First-principles data

Within r2SCAN, CuAu5Ga2 in Pbam is found to have a CIELAB lightness L* of 87, a CIE 1976 a* coordinate of 0.00, a b* value of 5 and a metric chroma C*_ab of 5.